Computed values

At the MACE-MPA-0+D3(BJ) (machine-learned potential) level, Rb₂GeS₃ in C2/m (+1% biaxial strain in the (100) plane) shows a strain energy of 0.686 meV atom⁻¹ and an average in-plane stress (σxx + σyy)/2 (tensile > 0) of 0.353 GPa.

According to DFT-LDA, Zr₂Si₄C₅ in R3̄m (remark: doubtful: it includes the strain energy of another functional's geometry) has a heat of formation of -0.2 eV per atom.

According to DFT (PBEsol), tetragonal perovskite BaTiO₃ (-1.5% biaxial strain in the (001) plane) has a strain energy of 5.673 meV atom⁻¹ and an average in-plane stress (σxx + σyy)/2 (tensile > 0) of -4.650 GPa.

According to WC, niccolite (NiAs) (on the lattice of MnAs) has a D(E) averaged from about 0.2 eV below to about 0.2 eV above EF of 0.562 states/eV per atom, an average vF of 5.710 10⁵ m/s and a largest atomic spin magnetic moment of 0.000 μ_B.

At the PET-OMat-S (machine-learned potential) level, Hf₂TiGeSi₄ in Pm (+2.4% uniaxial strain along [010], other dimensions held) shows a strain energy of 5.579 meV atom⁻¹ and a tension-positive uniaxial stress of 4.208 GPa.

At the r2SCAN+SOC level, a 2D sheet of Zr₂S₃Se shows an electron affinity (EA) of 5.2 eV.

At the DFT (PBEsol) level, GaTaC₂ in P6₃mc (remark: doubtful) shows a hole effective mass mh* harmonically averaged over directions of 4.059 mₑ.

At the DFT (PBE) level, AuCuCd2Pb2 in F222 shows a D(E) averaged from about 0.2 eV below to about 0.2 eV above EF of 0.350 states/eV per atom.

According to GW (G₀W₀@PBE), Ge₃TiO₈ in P2/m has a calculated E_gap of 3.2 eV.

According to optB88-vdW, InScAsCl in R3m (on the lattice of InGaAsCl) (remark: doubtful) has an electron effective mass of 0.57 mₑ.

At the DFT (PBEsol) level, ScSbGe₂Te₂ in P4mm (+1% biaxial strain in the (001) plane, other dimensions held) shows a strain energy of 2.164 meV atom⁻¹ and an average in-plane stress (σxx + σyy)/2 (tensile > 0) of 1.511 GPa.

According to DFT (r2SCAN), GeSiO₄ in P2₁ (remark: doubtful) has a hole effective mass mh* harmonically averaged over directions of 2.916 mₑ.

Experiment gives AlSb (F-43m) a band gap of 1.62 eV (cubic, 298 K). At the PBEsol+D3(BJ) level, cubic AlSb shows a calculated E_gap of 1.2 eV.

At the PET-OMat-S+D3(BJ) (machine-learned potential) level, YCuSe2 in P21/c (+1.5% biaxial strain in the (100) plane) shows a strain energy of 3.428 meV atom⁻¹ and an average in-plane stress (σxx + σyy)/2 (tensile > 0) of 1.796 GPa.

At the DFT (PBE) level, RuNbO₄ in Cmmm shows a D(E) averaged from about 0.2 eV below to about 0.2 eV above EF of 0.688 states/eV per atom.

According to MS2, Sr₂TiPbO₆ in Amm2 has a heat of formation of -2.5 eV per atom.